Computed values

amorphous InGaZnO4 of low density (5.24 g/cm³), O atom (neighbours Zn at 1.92 Å (which has 4 O), Zn at 2.11 Å (5 O), In at 2.12 Å (6 O), In at 2.16 Å (6 O)), defect-free, quenched sample 2, 1 eV broadening, energy scale calibrated to ZnO's measured peak
functional: LAK with a full core hole on r2SCAN geometries
remark: such values missed their lab check; a learned potential made the glass
onset of the O K-edge absorption (where the cross-section reaches 0.25 Mb): 531.74 eV
centroid of the O K-edge absorption (over 528 to 548 eV): 538.65 eV
peak energy of the O K-edge absorption (1st of 4 peaks): 534.5 eV
peak energy of the O K-edge absorption (2nd of 4 peaks): 538.7 eV
peak energy of the O K-edge absorption (3rd of 4 peaks): 541.5 eV
peak energy of the O K-edge absorption (4th of 4 peaks): 546.3 eV